1. BF* + H* -> HF* + B* step on the Rh(111) slab: harmonic transition-state theory on r2SCAN+rVV10//rev-vdW-DF2 (remark: the same calculation in rev-vdW-DF2 missed its lab check on barriers; the slab's lower magnetic state isn't used) log10 of the forward rate constant in site⁻¹ s⁻¹ at 200 °C and unit coverages -14.1, log10 of the forward rate constant in site⁻¹ s⁻¹ at 300 °C and unit coverages -9.3, log10 of the forward rate constant in site⁻¹ s⁻¹ at 400 °C and unit coverages -5.9, log10 of the site-normalized backward rate constant in s⁻¹ at unit coverages, 300 °C 9.5
2. elementary step CH2C(O)CHC(CH)O* + O* → CH2C(O)CHC(C)O* + OH* on Ru(10-11): harmonic transition-state theory on optB88-vdW//rev-vdW-DF2 (remark: the same calculation in rev-vdW-DF2 missed its lab check on barriers) log10 of the forward rate constant in site⁻¹ s⁻¹ at 200 °C and unit coverages -1.6, log10 of the forward rate constant in site⁻¹ s⁻¹ at 300 °C and unit coverages 0.9, log10 of the forward rate constant in site⁻¹ s⁻¹ at 400 °C and unit coverages 2.8, log10 of the site-normalized backward rate constant in s⁻¹ at unit coverages, 300 °C 2.7
3. elementary step CH3NCH2* + O* → CH3NCH* + OH* on Mo(110): harmonic transition-state theory on RPBE//rev-vdW-DF2 (remark: a lower path, on which other bonds change too, may exist) log10 of the forward rate constant in site⁻¹ s⁻¹ at 200 °C and unit coverages -3.0, log10 of the forward rate constant in site⁻¹ s⁻¹ at 300 °C and unit coverages -0.2, log10 of the forward rate constant in site⁻¹ s⁻¹ at 400 °C and unit coverages 1.8, log10 of the site-normalized backward rate constant in s⁻¹ at unit coverages, 300 °C 4.1